Simulation summary

compound & symmetry & case & functional & mean a-axis lattice parameter in terms of the host cell [Å] & ΔV per Bi atom vs. the undoped host [Å³] \\
\hline
Si & Fd-3m & ordered alloy with Bi on 1 of 16 Si sites, neutral Si15Bi cell of symmetry F-43m & r²SCAN & 5.520 & 14.5 \\